{"formula": "Li2FeF4", "sg": "Cmmm", "xc": "DFT (PBE)", "energy of formation [eV/atom]": -2.49}